Calculated properties

crystal	space group	system	theory	remark	result	measured
Cs₂Ca₂Cl₅Br	Cmmm	-	DFT (LDA)	doubtful	hole mass (harmonic mean over directions) 1.652 m_e	-
GeSSe	P3m1	-	rev-vdW-DF2	without LO-TO splitting	highest zone-center phonon 333 cm-1	-
Ga₂AlP₂As	P3m1	-2% strain applied along the [11̄00] axis	DFT-PBE	-	volume 21.8 Å³/atom	-
CdSn₂ZnO₄	Imm2	P = 6 GPa	r²SCAN+rVV10	-	electron effective mass 0.66 m_e	-
GeSi₂N₄	Cc	(001)-plane biaxial strain: -1.5%	DFT (LDA)	-	electron effective mass 1.02 m_e	-
Sn₅CuO₆	Pm	-	r²SCAN+D3(BJ)	-	density 6.126 g/cm³; mean distance to the nearest neighbour 2.102 Å; lattice constant a 5.973 Å; lattice constant b 3.920 Å; lattice constant c 8.744 Å; β of the conventional cell 94.35 °	-
TiGe2O6	C2	-3% biaxial strain in the (010) plane	DFT-PBE	-	energy relative to the unstrained cell 6.397 meV/atom; mean in-plane stress, positive in tension -1.848 GPa	-
scheelite-type SrMoO₄	I4₁/a	under +4.5% shear between [001] and [110]	HSEsol	-	calculated band gap 5.14 eV	-
CaCNBi	R3m	-	DFT-r2SCAN	-	calculated smallest direct gap 0.966 eV	-
Li₇MnAs₄	P4̄2m	-	DFT-PBE	-	magnetic moment 0.17 μB/atom	-
GeSiP₂	P3m1	P = 1 GPa	GLLB-SC	doubtful	electron effective mass 0.38 m_e	-
MgAl₂	Fd3̄m	(001)-plane biaxial strain: -0.75%	MACE-MPA-0 (machine-learned potential)	without LO-TO splitting	highest zone-center phonon 310 cm-1	-
rock-salt NaCl	Fm-3m	-	PET-OMAD-S (machine-learned potential)	-	shear modulus (Hill average) 15.34 GPa; Young's modulus (Hill average) 38.25 GPa; elastic constant C11 53.77 GPa; elastic constant C12 10.94 GPa; elastic constant C44 12.23 GPa; Poisson's ratio (Hill average) 0.247	shear modulus = 14.7 GPa, Young's modulus = 40 GPa (rock salt), C11 = 49 GPa (rock salt), C12 = 12.4 GPa (cubic, single crystal), C44 = 13 GPa (rock-salt, 298 K), Poisson's ratio = 0.255 (rock salt, 295 K, Hill average of measured single-crystal constants, ultrasonic pulse)
VS2	-	sheet	DFT-PBE	-	lowest optical phonon at the zone centre (negative if imaginary) 198.1 cm⁻¹	-
LaYO₂F₂	R3m	-	DFT-PBEsol	-	formation energy -3.89 eV/atom	-
La₂HgPbSi₂	Imm2	-0.75% strain applied along the [100] axis	DFT-PBE	-	density of states within about 0.2 eV of the Fermi level 0.385 states/eV per atom	-
GeSiN₂O	Cm	-	GLLB-SC	-	electron effective mass 0.46 m_e	-
GaSe	-	nanosheet	DFT-PBE	-	mean distance to the nearest neighbour 2.480 Å; height between the outermost atoms 5.313 Å; lattice constant a 3.822 Å; lattice constant b 22.53 Å; mean distance from the Se site to its 3 nearest neighbours 2.508 Å	-
InGaAl₈As₁₀	Cm	+2% biaxial (100) strain at constant perpendicular cell length	DFT-PBE	-	mean distance to the nearest neighbour 2.511 Å; shortest distance from As to its first shell of neighbours 2.480 Å; longest distance from As to its first shell of neighbours 2.674 Å	-
Sn₃Ge₃N₈	R3	-	PET-OMat-S (machine-learned potential)	-	shear modulus (Hill average) 56.47 GPa; Young's modulus (Hill average) 146.8 GPa; elastic constant C11 203.5 GPa; elastic constant C12 72.64 GPa; elastic constant C13 72.54 GPa; elastic constant C33 263.4 GPa	-
Mg₂CrB₆	P6/mmm	-	DFT-r2SCAN	-	spin polarisation near the Fermi level 42.75 %; largest spin moment on one atom 2.285 μB	-
HCdOCl	P6₃mc	+1.2% strain applied along the [112̄0] axis	DFT-PBE	-	energy relative to the unstrained cell 0.368 meV/atom; uniaxial stress, positive in tension 0.673 GPa	-
ScBN₂	R3m	-	DFT-PBEsol	-	hole mass (harmonic mean over directions) 2.571 m_e	-
Mn₂Ni₄ZnSi	R3̄m	lattice fixed to that of Mn₂Ni₄HgSi	DFT-PBEsol	-	magnetic moment 1.03 μB/atom	-
CdZn₂Se₃	P3m1	P3m1-ordered, unlike-pair fraction 17%	DFT-PBE	-	volume 25.6 Å³/atom	-
AgCl	P6₃mc	-	HSE06@PBE	-	calculated smallest direct gap 2.618 eV	AgCl (Fm-3m): smallest direct gap = 5.15 eV
CrVS₄	P6̄m2	(0001)-plane biaxial strain: -1.5%	r²SCAN+rVV10	-	density of states within about 0.2 eV of the Fermi level 0.139 states/eV per atom; spin polarisation near the Fermi level -32.19 %; largest spin moment on one atom 0.903 μB	-
BaSrTi2O6	P4mm	+1.6% biaxial strain in the (001) plane	PBE0+D3(BJ)-ATM	-	calculated band gap 3.96 eV	Ba0.5Sr0.5TiO3 (alloy, Pm-3m): optical gap = 3.96 eV (film)
TiGe	P4/nmm	on the lattice of TiCu	vdW-DF2	-	calculated band gap 0.00 eV	-
ScAuAl	F4̄3m	-	DFT-PBE	-	density 7.020 g/cm³; mean distance to the nearest neighbour 2.744 Å; lattice constant a 6.337 Å; mean distance from the Sc site to its 4 nearest neighbours 2.744 Å	-
Co₂NiSi₆	Cmcm	-	PBE+D2	doubtful: it includes the strain energy of another functional's geometry	formation energy -0.46 eV/atom	-
LiAg₇	Fm3̄m	-1.6% strain applied along the [110] axis	DFT (LDA)	-	volume 15.7 Å³/atom	-